First-principles data

* PbVO3 in P4mm: HSE computed direct gap Eg^dir 3.32 eV
* ZrNF in P2_1/c, monoclinic: HSE computed direct gap Eg^dir 3.75 eV, computed band gap with SOC 3.29 eV
* Ag2HgSiTe4 in I-42m: HSE computed direct gap Eg^dir 0.64 eV
* SrLa2Te4 in I-42d, tetragonal: HSE computed direct gap Eg^dir 1.92 eV, ρ 6.27 g/cm^3, formation energy with respect to competing phases 7 meV/atom
* Y2TiWO8 in I-4, tetragonal: r²SCAN computed direct gap Eg^dir 3.59 eV
* tetragonal PtO: HSE computed direct gap Eg^dir 1.04 eV, computed band gap with SOC 0.98 eV [lab value: PtO (phase not stated): band gap 1.3 eV (anodic passive film on the metal)]
* PbHfS3 in Pnma: HSE computed direct gap Eg^dir 2.17 eV
* LiCuO2 in C2/m: HSE computed direct gap Eg^dir 2.81 eV